Computed values

DFT-PBEsol predicts that the (100) surface of Pb3SSeTe (space group I4mm) (6.5 Å film) has a γ_surf of 0.43 J/m2.